[hybrid DFT (HSE06)] monoclinic Ga2S3 [Cc], Na substituting for Ga (site 2 of 2), 1 in 12: substitution energy = 0.90 eV
[MACE-MPA-0+D3(BJ) (machine-learned potential)] C8 Si5 Ti3 [Cm], Al substituting for Si (site 5 of 5), 1 of 10 replaced: substitution energy = 0.88 eV
[DFT (LDA)] Se4 Sn1 Ti1 [P-3m1], Ta substituting for Ti, 1 of 6 replaced (remark: doubtful: it includes the strain energy of another functional's geometry): substitution energy = 0.97 eV
[vdW-DF2] Ca5Ir3O12 [P-62m], Sr substituting for Ca (6-fold site), 1 in 10 (remark: doubtful: it includes the strain energy of another functional's geometry): substitution energy = 0.23 eV
[hybrid DFT (HSE06)] Al1 Nb5 Sn2 [C2/c], Ta substituting for Nb (15-fold site), 1 of 20 replaced: substitution energy = 0.17 eV
[DFT-PBEsol] Mo1 W3 [C2/m], Ta substituting for Mo, 1 of 8 replaced: substitution energy = -0.48 eV
[MACE-MPA-0 (machine-learned potential)] Y2FePt3Ge4 [P-4m2], Pd substituting for Pt (4-fold site), 1 in 12: substitution energy = 0.27 eV
[DFT (r2SCAN)] L12 Pd3Sn [Pm-3m], Bi substituting for Pd, 1 in 24 (remark: doubtful): substitution energy = 2.13 eV
[MACE-MPA-0 (machine-learned potential)] Gd3 Mg1 O1 [R-3m], Ca substituting for Mg, 1 of 6 replaced: substitution energy = 0.88 eV
[PET-OMAD-S (machine-learned potential)] Au1 Cu4 La2 Si3 [C222], Ga substituting for Si (4-fold site), 1 of 9 replaced: substitution energy = 0.05 eV
[DFT-PBEsol] Ge1 Mn3 [I4/mmm], Ni substituting for Mn (site 1 of 2), 1 of 24 replaced: substitution energy = 0.12 eV
[PET-OMat-S (machine-learned potential)] HgZnSe2 [I-42d], Cu substituting for Hg, 1 in 10: substitution energy = 0.26 eV
[DFT (r2SCAN)] Ba1 Ga9 Ir2 [P6/mmm], Ru substituting for Ir, 1 of 4 replaced: substitution energy = 0.32 eV
[hybrid DFT (HSE06)] As1 Ga4 P3 [Pm], S substituting for P (site 5 of 6), 1 of 12 replaced (remark: doubtful: it includes the strain energy of another functional's geometry): substitution energy = 0.88 eV
[DFT (r2SCAN)] 4H(a)-tantalum diselenide, Pt substituting for Ta (site 1 of 3), 1 of 16 replaced (remark: doubtful: it includes the strain energy of another functional's geometry): substitution energy = 1.86 eV
[r²SCAN+rVV10] Pt1 Ru1 [P4/nmm], Ni substituting for Pt, 1 of 16 replaced: substitution energy = 0.30 eV